First-principles data

SevenNet-0 (machine-learned potential) predicts that Ba2CuO2F [R-3m] has a formation energy from the elements of -2.41 eV per atom.
r²SCAN gives rhombohedral Mn4GaSn3 [R3, no. 146] a formation energy from the elements of 0.05 eV per atom.
SG4 predicts that orthorhombic InGa3P2Sb2 [Cmm2, no. 35] has a formation energy from the elements of -0.11 eV per atom.
RPA@r²SCAN predicts that LaPd3B [Pm-3m] (remark: doubtful: it includes the strain energy of another functional's geometry) has a formation energy from the elements of -0.52 eV per atom.
rev-vdW-DF2 gives GeIn2Te4 [R-3m] a formation energy from the elements of -0.19 eV per atom.
TM predicts that rhombohedral MgZn6S7 [R3m, no. 160] (remark: doubtful: it includes the strain energy of another functional's geometry) has a formation energy from the elements of -0.87 eV per atom.
MACE-MPA-0 (machine-learned potential) gives orthorhombic BeCu2PbSe4 [Aem2, no. 39] a formation energy from the elements of -0.34 eV per atom.
PET-OMat-S (machine-learned potential) gives cubic Ni6BBi2 [Fm-3m, no. 225] a formation energy from the elements of 0.07 eV per atom.
SevenNet-0 (machine-learned potential) gives rhombohedral NaLi2InF6 [R3, no. 146] a formation energy from the elements of -2.73 eV per atom.
WC predicts that Sb2SeO6 [Ccce] (remark: doubtful: it includes the strain energy of another functional's geometry) has a formation energy from the elements of -0.92 eV per atom.
r²SCAN+rVV10 gives rhombohedral PtV2Ge4 [R-3m, no. 166] a formation energy from the elements of -0.16 eV per atom.
r²SCAN+D3(BJ) gives triclinic C14H12N2O4 [P-1, no. 2] a formation energy from the elements of -0.30 eV per atom.
PBEsol gives CaSiH6 [R-3] a formation energy from the elements of -0.17 eV per atom.
LDA gives monoclinic VPt2Se3Te3 [Cm, no. 8] (remark: doubtful: it includes the strain energy of another functional's geometry) a formation energy from the elements of -0.28 eV per atom.
HSE06 gives tetragonal LaFeSi3 [I4mm, no. 107] (remark: doubtful: it includes the strain energy of another functional's geometry) a formation energy from the elements of -0.32 eV per atom.
LDA gives tetragonal Ti2Ir2Zn [P4/mbm, no. 127] (remark: doubtful: it includes the strain energy of another functional's geometry) a formation energy from the elements of -0.59 eV per atom.
HSE06 predicts that tetragonal zirconium(IV) selenide [P4/nmm, no. 129] (remark: doubtful: it includes the strain energy of another functional's geometry) has a formation energy from the elements of -1.23 eV per atom.
PBEsol predicts that rhombohedral BeHg6Te7 [R3, no. 146] has a formation energy from the elements of -0.18 eV per atom.
PBEsol predicts that orthorhombic CaAu5Si2 [Immm, no. 71] has a formation energy from the elements of -0.36 eV per atom.
AM05 gives rhombohedral LiIrSi2O6 [R3, no. 146] (remark: doubtful: it includes the strain energy of another functional's geometry) a formation energy from the elements of -1.84 eV per atom.
PET-OMat-S (machine-learned potential) gives monoclinic Fe4Pt3Ni [C2/m, no. 12] a formation energy from the elements of -0.20 eV per atom.
r²SCAN+rVV10 predicts that tetragonal PtVGeSi [P4mm, no. 99] has a formation energy from the elements of -0.28 eV per atom.
PBEsol gives orthorhombic ordered Ba0.75Sr0.25O [Cmmm, no. 65] a formation energy from the elements of -2.67 eV per atom.
PET-MAD-S 1.6 (machine-learned potential) gives tetragonal CdSnSTe [P4/mmm, no. 123] a formation energy from the elements of -0.36 eV per atom.